Computed values

DFT (r2SCAN) run on a-InGaZnO4 (low density, 5.24 g/cc), O atom (bonded to 2 In and 1 Ga at 1.86 to 2.19 Å), defect-free, melt-quenched sample 8 (remark: such values missed their lab check; a learned potential made the glass) finished: C_Q(¹⁷O) = 4.06 MHz, electric field gradient asymmetry parameter = 0.74
CCSD(T)//ωB97X-D3(BJ) run on the gas-phase dissociative electron attachment e⁻ + SOCl2 → SCl2 + O⁻ (remark: not checked against measurements) finished: thermodynamic threshold (T = 0 K) = 2.92 eV